Calculated properties

r2SCAN meta-GGA predicts that Hf5TiC6 in C2/m has a formation energy per atom of -1.04 eV per atom.

diffusion Monte Carlo on cohesion (with LDA's fixed nodes) predicts that LiScO₂ in I4₁/amd has a DMC cohesive energy of 6.02 eV per atom.

r2SCAN meta-GGA gives CuHg₂AlS₄ in I-4 a magnetic moment of 0.00 μ_B/atom.

r2SCAN meta-GGA predicts that NbFe3Ni12 in P4/mmm has a mass density of 8.97 g/cm^3, a decomposition energy (negative if stable) of 23 meV/atom, a cohesion energy of 4.91 eV per atom and a DOS(EF) of 0.56 per eV per atom.

r2SCAN+rVV10 gives HAsO₃(120) surface in P2₁/c a surface energy γ of 0.22 J/m^2.

HSE06 hybrid DFT predicts that MgVO₃ in Cmcm has a theoretical bandgap energy of 4.03 eV.

r2SCAN meta-GGA predicts that KGa₃(100) surface in I-4m2 has a vacuum work function of 3.25 eV.

r2SCAN meta-GGA gives Mn₆Co₆Ga₃Ge in R3m a magnetic moment of 0.82 μ_B/atom.

HSE06 fit to orders predicts that Fe₇Ti₅O₁₈ in P1 (transition: Curie) has a mean-field Curie temperature from HSE06 energy mapping of 309 K, a paramagnetic Curie temperature θp by energy-mapping analysis with HSE06 of -127 K, a width of the magnon spectrum from mapping HSE06 energies of magnetic orders onto a spin model of 55 meV and a HSE06 spin wave stiffness coefficient from exchange constants fitted to spin configurations of 44 meV Å².

r2SCAN meta-GGA gives Ba3MgO4 in Amm2 a V/N of 19.8 Å³ per atom.

r2SCAN meta-GGA predicts that the (100) surface of CuCr2S4 in Fd-3m has a vacuum work function of 5.84 eV.

r2SCAN+rVV10 predicts that Li3P11 in Cm has a shear modulus μ of 23 GPa and a Young's modulus of 57 GPa.

r2SCAN+rVV10 predicts that Ba3InAs3 in Pnma has a magnetic moment of 0.00 μ_B/atom.

r2SCAN meta-GGA gives MgHgZn2S4 in I-42m a magnetic moment of 0.00 μ_B/atom.

a test of r2SCAN+rVV10's magnetic order (no splitting calculated) gives Sr₂Cu(HSeO₃)₂(SeO₃)₂ in P-1 (remark: not an altermagnet) a HSE06 mean altermagnetic band splitting of 0.000 eV.

r2SCAN meta-GGA predicts that Co3Ni in Pm-3m has a bulk modulus B0 of 214 GPa.